Calculated properties

- Fe₂Pd₈Sn (#12): r²SCAN density of states at the Fermi energy including spin-orbit interaction 0.51 per eV per atom
- SrHfCu₄Al₂ (#187): r²SCAN imaginary part of the interband dielectric function at 0.5 eV 23, imaginary part of the interband dielectric function at 0.75 eV 34, imaginary part of the interband dielectric function at 1 eV 39, imaginary part of the interband dielectric function at 1.25 eV 27, imaginary part of the interband dielectric function at 1.5 eV 19, imaginary part of the interband dielectric function at 2 eV 15
- SrMg₂AuGa (#107): r²SCAN Fermi-level DOS projected onto Sr 4d orbitals (per eV per Sr atom) 0.82, Fermi-level DOS projected onto Au 5d orbitals (per eV per Au atom) 0.067, Fermi-level DOS projected onto Ga 4s orbitals (per eV per Ga atom) 0.041, Fermi-level DOS projected onto Ga 4p orbitals (per eV per Ga atom) 1.18
- UNpNiOs (#216): r²SCAN 6d-projected electron count per U site in the occupied bands 3.1, uranium 6d band centre (filled states only, Fermi level at zero) -2.83 eV, 5f-projected electron count per U site in the occupied bands 3.0, uranium 5f band centre (filled states only, Fermi level at zero) -1.33 eV, 6d-projected electron count per Np site in the occupied bands 2.8, neptunium 6d band centre (filled states only, Fermi level at zero) -2.92 eV